## Cd4SeS3 (space group Cm)
PBE results
remark: doubtful: it includes the strain energy of another functional's geometry
mixing enthalpy with respect to P63mc CdSe and P63mc CdS: 5.362 meV atom⁻¹